- Fe5Co2Ni [Pm], V_{Co} (q = 0) (8-fold site), 32-atom supercell, referenced to the pure elements: r2SCAN formation energy 2.29 eV